First-principles data

Crystal; System; Theory; Result
the first intermediate in the aqueous cleavage of the Si-Si bond of SiF3-SiH2CH3 (a cluster model of carbon-doped silicon) by OH⁻; "3 further explicit waters, etchant at 1 mol/L, associative path; at this point: adduct"; ωB97M-V/SMD//B3LYP-D4; "Si-Si Wiberg bond order (bond to the leaving group) 0.88; intrinsic atomic orbital charge on the central Si 1.63 e; intrinsic atomic orbital charge on the leaving Si 0.50 e; Si-O Wiberg bond order (new bond) 0.68"
the second transition state in the aqueous cleavage of the Si-Si bond of Si(OH)3-SiH2BH3⁻ (a cluster model of boron-doped silicon) by water; "3 further explicit waters, in pure water, associative path; at this point: Si-Si breaks and H transfer"; ωB97M-V/SMD//B3LYP-D4; "Si-Si Wiberg bond order (bond to the leaving group) 0.26; intrinsic atomic orbital charge on the central Si 1.84 e; intrinsic atomic orbital charge on the leaving Si -0.27 e"
third transition state in the aqueous oxidation of the Si-Si bond of Si(OH)3-Si(GeH3)3 (a cluster model of SiGe) by peracetic acid; "3 further explicit waters, etchant at 1 mol/L, multistep oxidation; at this point: Si-O forms, Si-Si breaks, O-O breaks and H transfer"; ωB97M-V/SMD//B3LYP-D4; "Si-Si Wiberg bond order (bond to the leaving group) 0.68; intrinsic atomic orbital charge on the central Si 1.61 e; intrinsic atomic orbital charge on the leaving Si -0.09 e"
transition state in the aqueous oxidation of the Si-Si bond of SiH(SiH3)(OH)-SiH3 (a cluster model of silicon) by ClO⁻; "3 further explicit waters, etchant at 1 mol/L, one-step oxidation; at this point: 2 Si-O bonds form, Si-Si breaks and O-Cl breaks"; ωB97M-V/SMD//B3LYP-D4; "Si-Si Wiberg bond order (bond to the leaving group) 0.93; intrinsic atomic orbital charge on the central Si 0.75 e; intrinsic atomic orbital charge on the leaving Si 0.31 e; Si-O Wiberg bond order (forming bond) 0.18"
the first transition state in the aqueous cleavage of the Si-Si bond of SiF2-Si on an edge of a ten-atom cage cut from silicon and capped with H, as on a (100) face (a cluster model of silicon) by F⁻ with NH4⁺; "3 further explicit waters, etchant at 1 mol/L, its parts already together, associative path; at this point: Si-F forms"; ωB97M-V/SMD//B3LYP-D4; "Si-Si Wiberg bond order (bond to the leaving group) 0.93; intrinsic atomic orbital charge on the central Si 1.19 e; intrinsic atomic orbital charge on the leaving Si -0.01 e; Si-F Wiberg bond order (forming bond) 0.16"
second transition state in the aqueous oxidation of the Si-Si bond of SiF3-SiH2BH3⁻ (a cluster model of boron-doped silicon) by peracetic acid; "3 further explicit waters, etchant at 1 mol/L, multistep oxidation; at this point: Si-O forms, Si-Si breaks, O-O breaks and H transfer"; ωB97M-V/SMD//B3LYP-D4; "Si-Si Wiberg bond order (bond to the leaving group) 0.74; intrinsic atomic orbital charge on the central Si 1.67 e; intrinsic atomic orbital charge on the leaving Si 0.28 e"
the second transition state in the aqueous cleavage of the Si-Si bond of SiH(SiH3)(OH)-SiH3 (a cluster model of silicon) by F⁻ with NH4⁺; "3 further explicit waters, etchant at 1 mol/L, its parts already together, associative path; at this point: Si-Si breaks"; ωB97M-V/SMD//B3LYP-D4; "Si-Si Wiberg bond order (bond to the leaving group) 0.33; intrinsic atomic orbital charge on the central Si 1.16 e; intrinsic atomic orbital charge on the leaving Si -0.17 e"
second transition state in the aqueous oxidation of the Si-Si bond of SiH2-Si on an edge of a ten-atom cage cut from silicon and capped with H, as on a (100) face (a cluster model of silicon) by H2O2 with NH3; "3 further explicit waters, etchant at 1 mol/L, its parts already together, multistep oxidation; at this point: Si-O forms, Si-Si breaks, O-O breaks and H transfer"; ωB97M-V/SMD//B3LYP-D4; "Si-Si Wiberg bond order (bond to the leaving group) 0.62; intrinsic atomic orbital charge on the central Si 0.58 e; intrinsic atomic orbital charge on the leaving Si -0.02 e"
the first intermediate in the aqueous cleavage of the Si-Si bond of SiF3-SiH2PH2 (a cluster model of phosphorus-doped silicon) by HF2⁻; "3 further explicit waters, etchant at 1 mol/L, associative path; at this point: adduct"; ωB97M-V/SMD//B3LYP-D4; "Si-Si Wiberg bond order (bond to the leaving group) 0.87; intrinsic atomic orbital charge on the central Si 1.69 e; intrinsic atomic orbital charge on the leaving Si 0.27 e"
the second transition state in the aqueous oxidation of the Si-Si bond of Si(SiH3)(SnH3)(OH)-SiH3 (a cluster model of SiGeSn) by H2O2; "3 further explicit waters, etchant at 1 mol/L, multistep oxidation; at this point: Si-O forms, Si-Si breaks, O-O breaks and 2 H transfers"; ωB97M-V/SMD//B3LYP-D4; "Si-Si Wiberg bond order (bond to the leaving group) 0.73; intrinsic atomic orbital charge on the central Si 0.75 e; intrinsic atomic orbital charge on the leaving Si 0.33 e"
the intermediate in the aqueous oxidation of the Si-Si bond of SiH2(SiH3)-SiH3 (a cluster model of silicon) by H2O2; "1 further explicit water, etchant at 1 mol/L, multistep oxidation; at this point: with the bond whole"; ωB97M-V/SMD//B3LYP-D4; "Si-Si Wiberg bond order (bond to the leaving group) 0.98; intrinsic atomic orbital charge on the central Si 0.18 e; intrinsic atomic orbital charge on the leaving Si 0.48 e"
second intermediate in the aqueous cleavage of the Si-Si bond of Si(SiH3)3-SiH3 (a cluster model of silicon) by OH⁻ with N(CH3)4⁺; "3 further explicit waters, etchant at 1 mol/L, its parts already together, associative path; at this point: with the bond broken and a new group on the center"; ωB97M-V/SMD//B3LYP-D4; "Si-Si Wiberg bond order (bond to the leaving group) 0.03; intrinsic atomic orbital charge on the central Si 0.47 e; intrinsic atomic orbital charge on the leaving Si -0.22 e; Si-O Wiberg bond order (new bond) 0.74"
first transition state in the aqueous cleavage of the Si-Si bond of SiH2F-SiH3 (a cluster model of silicon) by water (helped by H3PO4); "3 further explicit waters, etchant at 1 mol/L, associative path; at this point: Si-O forms and H transfer"; ωB97M-V/SMD//B3LYP-D4; "Si-Si Wiberg bond order (bond to the leaving group) 0.97; intrinsic atomic orbital charge on the central Si 0.91 e; intrinsic atomic orbital charge on the leaving Si 0.34 e; Si-O Wiberg bond order (forming bond) 0.42"
first transition state in the aqueous oxidation of the Si-Si bond of SiH3-SiH3 (a cluster model of silicon) by HO2⁻; "4 further explicit waters, etchant at 1 mol/L, multistep oxidation; at this point: Si-O forms"; ωB97M-V/SMD//B3LYP-D4; "Si-Si Wiberg bond order (bond to the leaving group) 0.99; intrinsic atomic orbital charge on the central Si 0.46 e; intrinsic atomic orbital charge on the leaving Si 0.36 e; Si-O Wiberg bond order (forming bond) 0.19"
the first intermediate in the aqueous cleavage of the Si-Si bond of Si(OH)3-Si(GeH3)3 (a cluster model of SiGe) by HF2⁻; "3 further explicit waters, etchant at 1 mol/L, associative path; at this point: adduct"; ωB97M-V/SMD//B3LYP-D4; "Si-Si Wiberg bond order (bond to the leaving group) 0.82; intrinsic atomic orbital charge on the central Si 1.61 e; intrinsic atomic orbital charge on the leaving Si -0.15 e; Si-F Wiberg bond order (new bond) 0.45"
intermediate in the aqueous cleavage of the Si-Si bond of SiHF-Si on an edge of a ten-atom cage cut from silicon and capped with H, as on a (100) face (a cluster model of silicon) by HF with H3O⁺; "3 further explicit waters, etchant at 1 mol/L, its parts already together, associative path; at this point: adduct"; ωB97M-V/SMD//B3LYP-D4; "Si-Si Wiberg bond order (bond to the leaving group) 0.95; intrinsic atomic orbital charge on the central Si 0.78 e; intrinsic atomic orbital charge on the leaving Si 0.00 e"
first transition state in the aqueous oxidation of the Si-Si bond of SiH(OH)2-SiH3 (a cluster model of silicon) by H2O2 with F⁻; "3 further explicit waters, etchant at 1 mol/L, its parts already together, multistep oxidation; at this point: Si-O forms and H transfer"; ωB97M-V/SMD//B3LYP-D4; "Si-Si Wiberg bond order (bond to the leaving group) 0.91; intrinsic atomic orbital charge on the central Si 1.22 e; intrinsic atomic orbital charge on the leaving Si 0.29 e; Si-O Wiberg bond order (forming bond) 0.29"
second transition state of Si-Si bond rupture in Si(SiH3)2(OH)-SiH3, modelling silicon, by OH⁻(aq); "no further explicit waters, etchant at 1 mol/L, associative path; at this point: Si-Si breaks"; ωB97M-V/SMD//B3LYP-D4; "Si-Si Wiberg bond order (bond to the leaving group) 0.51; intrinsic atomic orbital charge on the central Si 0.96 e; intrinsic atomic orbital charge on the leaving Si -0.03 e"
first transition state in the aqueous cleavage of the Si-Si bond of SiF3-SiH3 (a cluster model of silicon) by HF2⁻ with NH4⁺; "3 further explicit waters, etchant at 1 mol/L, its parts already together, associative path; at this point: Si-F forms and H transfer"; ωB97M-V/SMD//B3LYP-D4; "Si-Si Wiberg bond order (bond to the leaving group) 0.93; intrinsic atomic orbital charge on the central Si 1.65 e; intrinsic atomic orbital charge on the leaving Si 0.35 e; Si-F Wiberg bond order (forming bond) 0.18"
second transition state in the aqueous oxidation of the Si-Si bond of Si(SiH3)2F-SiH3 (a cluster model of silicon) by peracetic acid with HF; "3 further explicit waters, etchant at 1 mol/L, its parts already together, multistep oxidation; at this point: Si-O forms, Si-Si breaks, O-O breaks and 3 H transfers"; ωB97M-V/SMD//B3LYP-D4; "Si-Si Wiberg bond order (bond to the leaving group) 0.72; intrinsic atomic orbital charge on the central Si 0.70 e; intrinsic atomic orbital charge on the leaving Si 0.40 e"